Relaxed structures from a DFT study of these cases:
- H2 adsorbed on a full inhibitor layer of bis(dimethylamino)dimethylsilane (bound by SiMe2(NMe2)2 → SiC4H12N* + C2H6N*; 1.3 per nm²) on bare C54-TiSi2(001)
- the reaction C4H12NSi* + H2 → C4H13NSi + H* at a full inhibitor layer of bis(dimethylamino)dimethylsilane (bound by SiMe2(NMe2)2 → SiC4H12N* + C2H6N*; 1.3 per nm²) on bare C54-TiSi2(001)

They can include metastable forms and reference structures, such as a clean host or a free molecule. Learned potentials proposed many of the starting structures, and made any amorphous part.

A slab (C12H36N4Si66Ti32), relaxed in r2SCAN+rVV10 with the first 48 atoms held:
150
Lattice="12.5473 0 0 -1.763 12.492 0 0 0 27.5" pbc="T T F"
Si 4.962 0.254 6
Ti 2.242 0.781 6
Si 12.07 1.307 6
Si 9.447 1.816 6
Ti 6.727 2.342 6
Si 4.008 2.869 6
Si 1.384 3.377 6
Ti 11.212 3.904 6
Si 8.493 4.43 6
Si 5.869 4.939 6
Ti 3.15 5.465 6
Si 0.43 5.992 6
Si 10.354 6.5 6
Ti 7.634 7.027 6
Si 4.915 7.553 6
Si 2.292 8.062 6
Ti -0.428 8.588 6
Si 9.4 9.115 6
Si 6.776 9.623 6
Ti 4.057 10.15 6
Si 1.338 10.676 6
Si -1.286 11.184 6
Ti 8.542 11.711 6
Si 5.822 12.238 6
Ti 0 0 8.127
Si 9.828 0.527 8.127
Si 7.204 1.035 8.127
Ti 4.485 1.562 8.127
Si 1.765 2.088 8.127
Si 11.689 2.596 8.127
Ti 8.97 3.123 8.127
Si 6.25 3.65 8.127
Si 3.627 4.158 8.127
Ti 0.907 4.684 8.127
Si 10.735 5.211 8.127
Si 8.112 5.719 8.127
Ti 5.392 6.246 8.127
Si 2.673 6.773 8.127
Si 0.049 7.281 8.127
Ti 9.877 7.808 8.127
Si 7.158 8.334 8.127
Si 4.534 8.842 8.127
Ti 1.815 9.369 8.127
Si -0.905 9.896 8.127
Si 9.019 10.404 8.127
Ti 6.299 10.931 8.127
Si 3.58 11.457 8.127
Si 0.956 11.965 8.127
Si 3.555 0.515 10.249
Si 8.065 2.066 10.233
Si 10.798 8.857 10.238
Ti 4.518 12.484 10.224
Si 0.945 1.016 10.328
Ti 10.767 1.541 10.323
Si 5.407 2.592 10.322
Ti 2.705 3.114 10.308
Si -0.003 3.603 10.273
Si 9.864 4.185 10.284
Ti 7.18 4.695 10.322
Si 4.492 5.199 10.305
Si 1.833 5.714 10.253
Ti -0.875 6.243 10.293
Si 8.946 6.797 10.333
Si 6.286 7.344 10.275
Ti 3.581 7.821 10.334
Si 0.864 8.372 10.282
Ti 8.099 9.372 10.254
Si 5.361 9.898 10.324
Si 2.773 10.403 10.282
Ti 0.031 10.926 10.256
Si 9.862 11.445 10.265
Si 7.244 11.93 10.277
Si 3.23 1.667 12.339
Si 10.231 2.969 12.331
Si 7.647 3.18 12.313
Si -0.402 4.797 12.332
Si 6.709 6.197 12.339
Ti 1.29 7.008 12.35
Si 11.156 7.694 12.311
Ti 8.499 0.76 12.365
Si 5.828 1.225 12.377
Si 2.145 4.545 12.358
Si 4.109 6.416 12.376
Si 8.549 8.14 12.448
Si 0.532 9.661 12.435
Ti 10.338 10.135 12.389
Si 7.65 10.684 12.41
Si 4.977 11.249 12.379
Ti 2.291 11.724 12.399
Si -0.469 12.166 12.403
Si 11.168 0.16 12.489
Ti 0.425 2.325 12.549
Si 3.034 9.1 12.519
Ti 4.962 3.87 12.64
Ti 9.417 5.476 12.627
Ti 5.846 8.647 12.591
N 5.028 3.623 14.6
N 9.424 5.549 14.589
Si 11.419 0.799 14.732
N 0.173 2.096 14.812
H 7.658 4.41 14.809
Si 3.649 9.049 14.777
H 6.458 2.093 14.868
H 3.587 5.123 14.885
H 11.191 6.66 14.881
N 5.476 8.885 14.861
H 11.354 3.713 15.027
H 3.552 11.578 14.993
H 1.751 0.699 15.08
H 5.496 6.771 15.064
H 5.845 10.96 15.103
H 9.412 2.271 15.17
H 2.211 2.391 15.273
H -1.424 11.32 15.306
C 5.693 2.635 15.423
H 0.498 4.11 15.36
C 8.405 4.929 15.412
C 10.321 6.305 15.437
H 7.035 7.577 15.385
H 7.223 9.906 15.442
H 2.036 10.759 15.436
C 1.424 1.66 15.472
C -0.272 3.343 15.476
C 4.189 4.428 15.466
C 5.952 7.648 15.517
C 6.141 10.012 15.549
C 3.129 10.709 15.508
H 9.141 0.572 15.577
C 9.869 1.392 15.625
H 2.987 6.767 15.654
H 9.42 11.06 15.703
C 10.231 11.796 15.72
H 4.972 1.896 15.812
H 9.817 7.187 15.867
C 2.844 7.807 15.937
H 1.768 8.015 15.924
H 7.874 5.675 16.023
H 3.503 3.802 16.058
H 8.847 4.206 16.117
H 4.791 4.998 16.192
H 6.172 3.109 16.294
H 10.68 5.695 16.281
H -0.437 3.172 16.548
H 1.282 1.579 16.557
H 5.727 7.658 16.592
H 5.888 10.016 16.617
H 3.387 10.792 16.568
H 10.045 1.603 16.685
H 10.426 12.047 16.767
H 3.187 7.932 16.969

A slab (C12H38N4Si66Ti32), relaxed in r2SCAN+rVV10 with the first 48 atoms held:
152
Lattice="12.5473 0 0 -1.763 12.492 0 0 0 27.5" pbc="T T F"
Si 4.962 0.254 6
Ti 2.242 0.781 6
Si 12.07 1.307 6
Si 9.447 1.816 6
Ti 6.727 2.342 6
Si 4.008 2.869 6
Si 1.384 3.377 6
Ti 11.212 3.904 6
Si 8.493 4.43 6
Si 5.869 4.939 6
Ti 3.15 5.465 6
Si 0.43 5.992 6
Si 10.354 6.5 6
Ti 7.634 7.027 6
Si 4.915 7.553 6
Si 2.292 8.062 6
Ti -0.428 8.588 6
Si 9.4 9.115 6
Si 6.776 9.623 6
Ti 4.057 10.15 6
Si 1.338 10.676 6
Si -1.286 11.184 6
Ti 8.542 11.711 6
Si 5.822 12.238 6
Ti 0 0 8.127
Si 9.828 0.527 8.127
Si 7.204 1.035 8.127
Ti 4.485 1.562 8.127
Si 1.765 2.088 8.127
Si 11.689 2.596 8.127
Ti 8.97 3.123 8.127
Si 6.25 3.65 8.127
Si 3.627 4.158 8.127
Ti 0.907 4.684 8.127
Si 10.735 5.211 8.127
Si 8.112 5.719 8.127
Ti 5.392 6.246 8.127
Si 2.673 6.773 8.127
Si 0.049 7.281 8.127
Ti 9.877 7.808 8.127
Si 7.158 8.334 8.127
Si 4.534 8.842 8.127
Ti 1.815 9.369 8.127
Si -0.905 9.896 8.127
Si 9.019 10.404 8.127
Ti 6.299 10.931 8.127
Si 3.58 11.457 8.127
Si 0.956 11.965 8.127
Ti 6.28 0 10.238
Si 3.567 0.507 10.235
Si 8.06 2.07 10.234
Si 1.822 5.723 10.246
Si 10.79 8.868 10.24
Ti 0.032 10.924 10.246
Si 0.938 1.013 10.321
Ti 10.767 1.534 10.336
Si 5.4 2.61 10.304
Ti 2.702 3.118 10.314
Si -0.001 3.596 10.267
Si 9.872 4.16 10.305
Ti 7.182 4.698 10.314
Si 4.488 5.209 10.307
Ti -0.879 6.24 10.305
Si 8.95 6.79 10.33
Si 6.291 7.336 10.276
Ti 3.578 7.82 10.321
Si 0.859 8.377 10.283
Ti 8.103 9.368 10.258
Si 5.376 9.871 10.298
Si 2.771 10.393 10.28
Si 9.854 11.468 10.285
Si 7.246 11.937 10.279
Si 3.227 1.636 12.314
Si 7.62 3.193 12.307
Si 2.142 4.577 12.348
Si -0.405 4.767 12.33
Si 6.695 6.181 12.338
Ti 1.267 7.011 12.346
Si 11.145 7.711 12.319
Si 4.983 11.159 12.317
Ti 8.44 0.748 12.369
Si 5.79 1.308 12.351
Si 10.22 2.914 12.376
Si 4.093 6.443 12.376
Si 8.56 8.111 12.443
Si 0.529 9.683 12.437
Ti 10.333 10.156 12.397
Si 7.665 10.701 12.409
Ti 2.305 11.717 12.385
Si -0.461 12.162 12.383
Ti 0.471 2.312 12.535
Si 3.03 9.081 12.516
Si 11.085 0.228 12.605
Ti 4.928 3.888 12.635
Ti 9.412 5.457 12.631
Ti 5.858 8.647 12.585
H 8.742 0.613 14.293
H 7.944 0.669 14.264
N 4.923 3.665 14.603
N 9.369 5.502 14.59
Si 11.642 0.835 14.831
N 0.455 2.08 14.791
H 7.562 4.429 14.788
Si 3.664 9.087 14.77
H 6.273 2.063 14.861
H 3.584 5.253 14.894
H 11.16 6.571 14.89
N 5.489 8.905 14.853
H 3.574 11.63 14.88
H 1.985 0.627 15.03
H 2.529 2.301 15.13
H 11.703 3.744 15.061
H 5.497 6.793 15.057
H 5.868 10.978 15.091
H 0.881 4.106 15.217
H -1.228 11.277 15.195
C 1.721 1.616 15.398
C 5.557 2.657 15.428
C 0.106 3.367 15.438
C 8.33 4.902 15.401
C 10.29 6.219 15.446
H 7.038 7.591 15.388
H 7.247 9.922 15.418
H 2.066 10.827 15.391
C 3.161 10.781 15.438
C 4.145 4.522 15.474
C 5.955 7.668 15.513
C 6.165 10.03 15.534
H 9.782 2.361 15.601
C 10.494 11.777 15.708
H 3.002 6.854 15.77
H 9.653 11.076 15.756
H 4.812 1.967 15.86
H 9.807 7.098 15.904
C 10.351 1.529 16.016
H 7.832 5.654 16.034
C 2.853 7.908 15.989
H 1.777 8.109 15.961
H 3.427 3.945 16.078
H 8.743 4.145 16.086
H 4.79 5.056 16.191
H 9.646 0.735 16.276
H 6.091 3.12 16.272
H 10.646 5.579 16.27
H 1.633 1.583 16.492
H 0.038 3.247 16.526
H 3.443 10.916 16.487
H 5.724 7.679 16.587
H 5.922 10.035 16.605
H 10.804 11.989 16.736
H 10.823 1.857 16.946
H 3.192 8.096 17.013

A slab (C12H38N4Si66Ti32), relaxed in r2SCAN+rVV10 with the first 48 atoms held:
152
Lattice="12.5473 0 0 -1.763 12.492 0 0 0 27.5" pbc="T T F"
Si 4.962 0.254 6
Ti 2.242 0.781 6
Si 12.07 1.307 6
Si 9.447 1.816 6
Ti 6.727 2.342 6
Si 4.008 2.869 6
Si 1.384 3.377 6
Ti 11.212 3.904 6
Si 8.493 4.43 6
Si 5.869 4.939 6
Ti 3.15 5.465 6
Si 0.43 5.992 6
Si 10.354 6.5 6
Ti 7.634 7.027 6
Si 4.915 7.553 6
Si 2.292 8.062 6
Ti -0.428 8.588 6
Si 9.4 9.115 6
Si 6.776 9.623 6
Ti 4.057 10.15 6
Si 1.338 10.676 6
Si -1.286 11.184 6
Ti 8.542 11.711 6
Si 5.822 12.238 6
Ti 0 0 8.127
Si 9.828 0.527 8.127
Si 7.204 1.035 8.127
Ti 4.485 1.562 8.127
Si 1.765 2.088 8.127
Si 11.689 2.596 8.127
Ti 8.97 3.123 8.127
Si 6.25 3.65 8.127
Si 3.627 4.158 8.127
Ti 0.907 4.684 8.127
Si 10.735 5.211 8.127
Si 8.112 5.719 8.127
Ti 5.392 6.246 8.127
Si 2.673 6.773 8.127
Si 0.049 7.281 8.127
Ti 9.877 7.808 8.127
Si 7.158 8.334 8.127
Si 4.534 8.842 8.127
Ti 1.815 9.369 8.127
Si -0.905 9.896 8.127
Si 9.019 10.404 8.127
Ti 6.299 10.931 8.127
Si 3.58 11.457 8.127
Si 0.956 11.965 8.127
Si 3.555 0.514 10.248
Si 8.065 2.066 10.235
Si 10.799 8.857 10.237
Ti 4.519 12.484 10.224
Si 0.946 1.016 10.328
Ti 10.768 1.54 10.322
Si 5.408 2.591 10.321
Ti 2.706 3.114 10.31
Si -0.003 3.604 10.272
Si 9.862 4.185 10.283
Ti 7.181 4.694 10.323
Si 4.492 5.2 10.305
Si 1.834 5.715 10.252
Ti -0.875 6.242 10.292
Si 8.946 6.797 10.331
Si 6.285 7.344 10.275
Ti 3.581 7.821 10.331
Si 0.865 8.373 10.285
Ti 8.099 9.373 10.254
Si 5.36 9.899 10.326
Si 2.774 10.403 10.283
Ti 0.03 10.926 10.256
Si 9.862 11.443 10.265
Si 7.245 11.93 10.278
Si 3.236 1.666 12.338
Si 10.237 2.97 12.326
Si 7.651 3.181 12.316
Si -0.402 4.799 12.332
Si 6.706 6.197 12.338
Si 11.154 7.69 12.308
Ti 8.501 0.76 12.366
Si 5.83 1.226 12.377
Si 2.144 4.547 12.358
Si 4.104 6.419 12.375
Ti 1.286 7.005 12.35
Si 8.553 8.136 12.445
Si 0.532 9.666 12.439
Ti 10.341 10.135 12.388
Si 7.651 10.687 12.41
Si 4.977 11.252 12.382
Ti 2.292 11.724 12.401
Si -0.468 12.166 12.405
Si 11.175 0.161 12.49
Ti 0.425 2.329 12.546
Si 3.029 9.091 12.518
Ti 4.96 3.871 12.636
Ti 9.414 5.475 12.626
Ti 5.846 8.645 12.591
N 5.021 3.624 14.597
N 9.41 5.547 14.588
Si 11.425 0.819 14.729
N 0.177 2.117 14.81
H 7.635 4.423 14.815
Si 3.645 9.048 14.774
H 6.428 2.072 14.868
H 3.604 5.145 14.882
H 11.183 6.649 14.876
N 5.472 8.886 14.861
H 11.358 3.734 15.024
H 3.546 11.577 14.998
H 1.761 0.725 15.075
H 9.419 2.303 15.144
H 5.493 6.772 15.061
H 5.841 10.962 15.109
H 2.214 2.419 15.27
C 5.67 2.627 15.421
H 0.501 4.13 15.361
C 8.388 4.937 15.416
C 10.306 6.311 15.43
H 7.031 7.579 15.385
H 2.028 10.756 15.433
H -1.398 11.373 15.356
H 9.129 0.601 15.52
C 1.43 1.684 15.468
C -0.269 3.363 15.474
C 4.195 4.441 15.464
C 5.948 7.649 15.516
H 7.218 9.905 15.452
C 3.121 10.706 15.507
C 9.862 1.415 15.595
C 6.134 10.013 15.553
H 2.98 6.767 15.652
H 9.441 11.075 15.699
C 10.233 11.829 15.738
H 4.937 1.898 15.809
H 9.805 7.204 15.84
C 2.835 7.807 15.931
H 1.759 8.013 15.912
H 7.865 5.689 16.027
H 3.5 3.826 16.057
H 8.826 4.214 16.121
H 4.806 5.002 16.188
H 6.154 3.092 16.294
H 10.652 5.712 16.288
H -0.435 3.19 16.546
H 1.289 1.602 16.554
H 5.722 7.656 16.59
H 5.876 10.016 16.62
H 3.377 10.783 16.568
H 10.014 1.607 16.663
H 10.389 12.09 16.79
H 3.172 7.935 16.965
H 6.654 0.435 17.128
H 7.228 0.406 17.6

A slab (C12H36N4Si66Ti32), relaxed in r2SCAN+rVV10 with the first 48 atoms held:
150
Lattice="12.5473 0 0 -1.763 12.492 0 0 0 27.5" pbc="T T F"
Si 4.962 0.254 6
Ti 2.242 0.781 6
Si 12.07 1.307 6
Si 9.447 1.816 6
Ti 6.727 2.342 6
Si 4.008 2.869 6
Si 1.384 3.377 6
Ti 11.212 3.904 6
Si 8.493 4.43 6
Si 5.869 4.939 6
Ti 3.15 5.465 6
Si 0.43 5.992 6
Si 10.354 6.5 6
Ti 7.634 7.027 6
Si 4.915 7.553 6
Si 2.292 8.062 6
Ti -0.428 8.588 6
Si 9.4 9.115 6
Si 6.776 9.623 6
Ti 4.057 10.15 6
Si 1.338 10.676 6
Si -1.286 11.184 6
Ti 8.542 11.711 6
Si 5.822 12.238 6
Ti 0 0 8.127
Si 9.828 0.527 8.127
Si 7.204 1.035 8.127
Ti 4.485 1.562 8.127
Si 1.765 2.088 8.127
Si 11.689 2.596 8.127
Ti 8.97 3.123 8.127
Si 6.25 3.65 8.127
Si 3.627 4.158 8.127
Ti 0.907 4.684 8.127
Si 10.735 5.211 8.127
Si 8.112 5.719 8.127
Ti 5.392 6.246 8.127
Si 2.673 6.773 8.127
Si 0.049 7.281 8.127
Ti 9.877 7.808 8.127
Si 7.158 8.334 8.127
Si 4.534 8.842 8.127
Ti 1.815 9.369 8.127
Si -0.905 9.896 8.127
Si 9.019 10.404 8.127
Ti 6.299 10.931 8.127
Si 3.58 11.457 8.127
Si 0.956 11.965 8.127
Si 3.556 0.513 10.248
Si 8.064 2.068 10.233
Si 10.797 8.857 10.237
Ti 4.518 12.486 10.225
Si 0.947 1.013 10.329
Ti 10.769 1.54 10.321
Si 5.405 2.594 10.32
Ti 2.705 3.115 10.31
Si -0.002 3.603 10.272
Si 9.865 4.182 10.285
Ti 7.18 4.695 10.321
Si 4.49 5.203 10.306
Si 1.833 5.716 10.252
Ti -0.874 6.241 10.294
Si 8.948 6.793 10.329
Si 6.287 7.342 10.276
Ti 3.581 7.822 10.33
Si 0.864 8.375 10.285
Ti 8.1 9.372 10.258
Si 5.361 9.896 10.322
Si 2.773 10.401 10.284
Ti 0.03 10.925 10.254
Si 9.861 11.446 10.266
Si 7.243 11.933 10.275
Si 3.234 1.663 12.338
Si 10.234 2.962 12.331
Si 7.648 3.183 12.313
Si -0.404 4.792 12.333
Si 6.703 6.193 12.339
Si 11.156 7.694 12.311
Ti 8.497 0.761 12.362
Si 5.826 1.236 12.373
Si 2.143 4.55 12.359
Si 4.103 6.426 12.378
Ti 1.281 7.007 12.351
Si 8.558 8.119 12.441
Si 0.531 9.675 12.442
Ti 10.333 10.134 12.387
Si 7.646 10.701 12.406
Si 4.981 11.243 12.372
Ti 2.298 11.724 12.403
Si -0.465 12.155 12.407
Si 11.168 0.167 12.493
Ti 0.433 2.326 12.545
Si 3.028 9.084 12.522
Ti 4.956 3.874 12.637
Ti 9.414 5.47 12.627
Ti 5.85 8.648 12.59
N 5.019 3.627 14.598
N 9.399 5.532 14.59
Si 11.446 0.815 14.735
N 0.204 2.108 14.81
H 7.637 4.388 14.808
Si 3.657 9.059 14.778
H 6.419 2.07 14.869
H 3.618 5.165 14.882
H 11.16 6.653 14.882
N 5.485 8.9 14.86
H 11.392 3.731 15.026
H 3.539 11.592 14.958
H 1.785 0.712 15.073
H 5.509 6.787 15.063
H 5.853 10.977 15.1
H 9.457 2.306 15.182
H 2.242 2.404 15.27
H -1.382 11.353 15.323
C 5.662 2.626 15.422
H 0.538 4.122 15.355
C 8.379 4.914 15.412
C 10.291 6.295 15.437
H 7.046 7.596 15.386
H 7.232 9.923 15.44
H 2.038 10.765 15.44
C 1.456 1.671 15.468
C -0.235 3.357 15.473
C 4.201 4.453 15.464
C 5.963 7.665 15.517
C 6.149 10.029 15.546
C 3.133 10.727 15.492
H 9.165 0.61 15.58
C 9.904 1.42 15.632
H 3.023 6.787 15.702
H 9.46 11.063 15.682
C 10.258 11.811 15.722
H 4.927 1.899 15.808
H 9.781 7.175 15.864
H 1.781 8.02 15.93
H 7.842 5.663 16.016
C 2.859 7.831 15.957
H 3.498 3.847 16.056
H 8.82 4.199 16.125
H 4.818 5.008 16.189
H 6.147 3.089 16.295
H 10.651 5.688 16.283
H -0.397 3.188 16.546
H 3.41 10.83 16.545
H 1.316 1.588 16.553
H 5.737 7.675 16.591
H 5.897 10.035 16.615
H 10.084 1.622 16.693
H 10.427 12.058 16.775
H 3.191 7.989 16.988

A slab (C12H36N4Si66Ti32), relaxed in r2SCAN+rVV10 with the first 48 atoms held:
150
Lattice="12.5473 0 0 -1.763 12.492 0 0 0 27.5" pbc="T T F"
Si 4.962 0.254 6
Ti 2.242 0.781 6
Si 12.07 1.307 6
Si 9.447 1.816 6
Ti 6.727 2.342 6
Si 4.008 2.869 6
Si 1.384 3.377 6
Ti 11.212 3.904 6
Si 8.493 4.43 6
Si 5.869 4.939 6
Ti 3.15 5.465 6
Si 0.43 5.992 6
Si 10.354 6.5 6
Ti 7.634 7.027 6
Si 4.915 7.553 6
Si 2.292 8.062 6
Ti -0.428 8.588 6
Si 9.4 9.115 6
Si 6.776 9.623 6
Ti 4.057 10.15 6
Si 1.338 10.676 6
Si -1.286 11.184 6
Ti 8.542 11.711 6
Si 5.822 12.238 6
Ti 0 0 8.127
Si 9.828 0.527 8.127
Si 7.204 1.035 8.127
Ti 4.485 1.562 8.127
Si 1.765 2.088 8.127
Si 11.689 2.596 8.127
Ti 8.97 3.123 8.127
Si 6.25 3.65 8.127
Si 3.627 4.158 8.127
Ti 0.907 4.684 8.127
Si 10.735 5.211 8.127
Si 8.112 5.719 8.127
Ti 5.392 6.246 8.127
Si 2.673 6.773 8.127
Si 0.049 7.281 8.127
Ti 9.877 7.808 8.127
Si 7.158 8.334 8.127
Si 4.534 8.842 8.127
Ti 1.815 9.369 8.127
Si -0.905 9.896 8.127
Si 9.019 10.404 8.127
Ti 6.299 10.931 8.127
Si 3.58 11.457 8.127
Si 0.956 11.965 8.127
Si 3.555 0.514 10.248
Si 8.064 2.068 10.235
Si 10.797 8.858 10.237
Ti 4.517 12.485 10.225
Si 0.946 1.015 10.327
Ti 10.768 1.54 10.321
Si 5.407 2.593 10.323
Ti 2.706 3.115 10.309
Si -0.001 3.602 10.273
Si 9.864 4.182 10.285
Ti 7.181 4.694 10.32
Si 4.491 5.201 10.307
Si 1.833 5.716 10.251
Ti -0.874 6.242 10.296
Si 8.948 6.794 10.33
Si 6.286 7.342 10.276
Ti 3.581 7.821 10.332
Si 0.864 8.375 10.286
Ti 8.099 9.373 10.256
Si 5.361 9.897 10.324
Si 2.773 10.401 10.283
Ti 0.03 10.926 10.254
Si 9.861 11.446 10.265
Si 7.242 11.932 10.276
Si 3.236 1.666 12.339
Si 10.237 2.963 12.331
Si 7.653 3.187 12.315
Si -0.402 4.791 12.334
Si 6.709 6.192 12.338
Ti 1.282 7.005 12.35
Si 11.154 7.696 12.312
Ti 8.496 0.761 12.365
Si 5.827 1.23 12.378
Si 2.144 4.549 12.357
Si 4.109 6.423 12.379
Si 8.556 8.126 12.441
Si 0.531 9.674 12.442
Ti 10.334 10.137 12.386
Si 7.646 10.697 12.408
Si 4.975 11.244 12.377
Ti 2.294 11.724 12.4
Si -0.466 12.161 12.403
Si 11.162 0.163 12.489
Ti 0.433 2.322 12.546
Si 3.031 9.089 12.518
Ti 4.96 3.875 12.639
Ti 9.42 5.474 12.627
Ti 5.849 8.644 12.59
N 5.019 3.631 14.6
N 9.422 5.548 14.589
Si 11.429 0.802 14.731
N 0.198 2.082 14.813
H 7.65 4.422 14.82
Si 3.655 9.05 14.774
H 6.487 2.136 14.872
H 3.527 5.081 14.887
H 11.197 6.65 14.872
N 5.481 8.879 14.861
H 11.406 3.721 15.036
H 3.564 11.579 14.993
H 1.754 0.659 15.075
H 5.491 6.764 15.059
H 5.863 10.952 15.108
H 9.458 2.314 15.184
H 2.244 2.342 15.264
H -1.444 11.296 15.283
C 5.698 2.649 15.421
H 0.557 4.089 15.365
C 8.402 4.938 15.419
C 10.321 6.313 15.428
H 7.034 7.562 15.378
H 7.236 9.889 15.44
H 2.05 10.763 15.449
C 1.445 1.625 15.467
C -0.225 3.334 15.482
C 4.159 4.412 15.468
C 5.952 7.638 15.513
C 6.154 10.001 15.55
C 3.143 10.71 15.51
H 9.143 0.62 15.571
C 9.893 1.419 15.63
H 2.992 6.767 15.638
H 9.398 11.059 15.683
C 10.22 11.781 15.705
H 4.992 1.884 15.787
H 9.821 7.207 15.837
C 2.842 7.805 15.924
H 1.766 8.009 15.904
H 7.878 5.69 16.03
H 3.501 3.766 16.07
H 8.842 4.216 16.126
H 4.746 5.009 16.184
H 6.149 3.123 16.307
H 10.669 5.715 16.286
H 1.307 1.548 16.553
H -0.388 3.163 16.554
H 5.73 7.648 16.589
H 5.905 10.003 16.619
H 3.412 10.792 16.568
H 10.073 1.613 16.692
H 10.424 12.019 16.754
H 3.177 7.928 16.959

A slab (C8H25N3Si65Ti32), relaxed in r2SCAN+rVV10 with the first 48 atoms held:
133
Lattice="12.5473 0 0 -1.763 12.492 0 0 0 27.5" pbc="T T F"
Si 4.962 0.254 6
Ti 2.242 0.781 6
Si 12.07 1.307 6
Si 9.447 1.816 6
Ti 6.727 2.342 6
Si 4.008 2.869 6
Si 1.384 3.377 6
Ti 11.212 3.904 6
Si 8.493 4.43 6
Si 5.869 4.939 6
Ti 3.15 5.465 6
Si 0.43 5.992 6
Si 10.354 6.5 6
Ti 7.634 7.027 6
Si 4.915 7.553 6
Si 2.292 8.062 6
Ti -0.428 8.588 6
Si 9.4 9.115 6
Si 6.776 9.623 6
Ti 4.057 10.15 6
Si 1.338 10.676 6
Si -1.286 11.184 6
Ti 8.542 11.711 6
Si 5.822 12.238 6
Ti 0 0 8.127
Si 9.828 0.527 8.127
Si 7.204 1.035 8.127
Ti 4.485 1.562 8.127
Si 1.765 2.088 8.127
Si 11.689 2.596 8.127
Ti 8.97 3.123 8.127
Si 6.25 3.65 8.127
Si 3.627 4.158 8.127
Ti 0.907 4.684 8.127
Si 10.735 5.211 8.127
Si 8.112 5.719 8.127
Ti 5.392 6.246 8.127
Si 2.673 6.773 8.127
Si 0.049 7.281 8.127
Ti 9.877 7.808 8.127
Si 7.158 8.334 8.127
Si 4.534 8.842 8.127
Ti 1.815 9.369 8.127
Si -0.905 9.896 8.127
Si 9.019 10.404 8.127
Ti 6.299 10.931 8.127
Si 3.58 11.457 8.127
Si 0.956 11.965 8.127
Si 3.589 0.504 10.235
Ti 10.779 1.544 10.236
Si -0.016 3.618 10.244
Si 1.814 5.735 10.246
Si 10.783 8.891 10.249
Ti 8.106 9.357 10.239
Si 0.943 0.988 10.278
Si 8.049 2.056 10.255
Si 5.401 2.619 10.289
Ti 2.689 3.119 10.336
Si 9.887 4.13 10.341
Ti 7.19 4.678 10.315
Si 4.493 5.206 10.284
Ti 11.662 6.24 10.338
Si 8.959 6.767 10.326
Si 6.294 7.324 10.268
Ti 3.576 7.825 10.311
Si 0.849 8.382 10.282
Si 5.379 9.867 10.311
Si 2.779 10.399 10.28
Ti 0.043 10.93 10.266
Si 9.842 11.479 10.287
Si 7.255 11.925 10.297
Ti 4.515 12.486 10.308
Si 3.162 1.591 12.333
Si 7.787 3.229 12.338
Si 6.7 6.149 12.319
Si 4.07 6.426 12.334
Ti 1.246 7.014 12.346
Si 11.158 7.777 12.344
Si 11.198 0.314 12.433
Ti 8.506 0.75 12.422
Si 5.756 1.425 12.358
Ti 0.488 2.298 12.376
Si 2.123 4.601 12.355
Si -0.438 4.707 12.358
Si 8.548 8.078 12.402
Ti 10.289 10.185 12.415
Si 7.596 10.585 12.385
Ti 2.315 11.701 12.37
Si -0.473 12.177 12.431
Si 10.368 2.705 12.451
Si 3.023 9.037 12.541
Si 0.535 9.694 12.471
Si 5.053 11.201 12.464
Ti 4.933 3.941 12.599
Ti 5.839 8.594 12.579
Ti 9.439 5.445 12.651
H 5.635 12.244 13.649
N 4.984 3.818 14.55
N 9.591 5.43 14.612
H 2.958 3.304 14.824
H 6.988 4.424 14.804
N 5.539 8.56 14.845
Si 3.711 8.721 14.774
H 9.332 3.354 14.934
H 9.8 7.516 14.901
H 5.467 6.441 15.02
H 5.948 10.626 15.164
C 6.198 3.891 15.336
H 3.18 6.298 15.252
H 7.061 7.159 15.281
H 3.619 11.183 15.29
C 3.906 3.3 15.366
C 9.903 6.58 15.447
H 7.307 9.534 15.449
C 9.651 4.251 15.461
C 5.99 7.288 15.457
H 6.577 2.885 15.58
C 6.227 9.654 15.566
H 4.107 2.263 15.684
C 2.938 7.269 15.689
H 1.849 7.393 15.651
H 2.109 10.34 15.669
C 3.2 10.266 15.715
H 10.676 4.084 15.827
H 10.933 6.52 15.833
H 3.777 3.905 16.277
H 6.02 4.413 16.29
H 9.008 4.378 16.345
H 9.235 6.614 16.322
H 5.813 7.299 16.541
H 5.983 9.625 16.635
H 3.223 7.253 16.745
H 3.487 10.22 16.769
